Calculated properties

When Pt8GaAl2 (Immm, #71) is calculated with r2SCAN meta-GGA, the mean Bader effective charge QB of Pt is -0.68 e, the mean Bader effective charge QB of Ga is 0.99 e and the mean Bader effective charge QB of Al is 2.23 e. When CaYPd4Sn2 (P-6m2, #187) is calculated with r2SCAN meta-GGA, the mean Bader effective charge QB of Ca is 1.41 e, the mean Bader effective charge QB of Y is 1.80 e, the mean Bader effective charge QB of Pd is -0.89 e and the mean Bader effective charge QB of Sn is 0.18 e. When YAgSeS (Cmm2, #35) is calculated with r2SCAN meta-GGA, the mean Bader effective charge QB of Ag is 0.31 e, the mean Bader effective charge QB of Y is 2.02 e, the mean Bader effective charge QB of Se is -1.11 e and the mean Bader effective charge QB of S is -1.22 e. We ran r2SCAN meta-GGA on Pd2O3 (C2/m) and found that its mean Bader effective charge QB of Pd is 1.26 e and its mean Bader effective charge QB of O is -0.84 e.